AsBa4Br2Sb (P2/m) was studied in PBEsol (remark: doubtful), where its electron effective mass m* equals 0.40 m₀.
CdF6SrZn (P312) was studied in SOGGA, where its electron effective mass m* equals 0.54 m₀.
Within LDA, InK3O6Tl2 (C2/m) is found to have an electron effective mass m* of 0.29 m₀.
ZrHf2S3Se3 (P3m1) was studied in rVV10, where its electron effective mass m* equals 0.60 m₀.